[HISS] Pd2TeSe6 in P-31m, (0001) surface, 19.4 Å film: electronic DOS in a window of about ±0.2 eV centered on the Fermi energy = 0.312 states/eV per atom